Computed values

Crystal; Symmetry; Method; Volume [Å³ per atom]
CuLaSi3; I4mm, tetragonal; r2SCAN+rVV10; 17.6